Computed values

LAK run on O6Sn2V (C2/m) (remark: doubtful: it includes the strain energy of another functional's geometry) finished: ΔH_mix relative to SnO2 (C2/m) and VO2 (C2/m) = 25.06 meV atom⁻¹